With HISS, we obtain for rhombohedral Fe2RuB3 (R32) a mean atomic volume of 8 Å3/atom.
Calculations on the (10-10) surface of hexagonal TiTaAl (P63/mmc) (slab thickness = 15.8 Å) with HSE12 yield a workfunction of 4.0 eV.
Calculations on a neutral barium-on-strontium antisite defect (Ba(Sr)) in tetragonal Ba2SrAg2 (P4/mbm) (30-atom cell, chemical potentials of the pure elements) with DFT-r2SCAN yield a defect formation enthalpy ΔHf of 0.1 eV.
With rev-vdW-DF2, we obtain for the (100) surface of NbW3Mo6 (P21/m) (14.9 Å film) an electronic DOS in a window of about ±0.2 eV centered on the Fermi energy of 0.740 states/eV per atom.